Calculations on Mn2MgB6 (Immm) with r2SCAN yield a mean Bader basin volume (Mg) of 5.8 Å³, a mean Bader basin volume (Mn) of 9.1 Å³ and a mean Bader basin volume (B) of 9.3 Å³.

Calculations on ZnAuCu4 (P6/mmm) with r2SCAN yield a mean Bader basin volume (Cu) of 11.8 Å³, a mean Bader basin volume (Au) of 18.6 Å³ and a mean Bader basin volume (Zn) of 11.6 Å³.